| Formula | Symmetry | System | Theory | S (undoped, T = 300 K, τ⁻¹ ∝ DOS) [μV/K] |
|---|---|---|---|---|
| AsScTe | Pnma | temperature: 300 | scattering in proportion to the density of states in r²SCAN with spin-orbit coupling | 32 |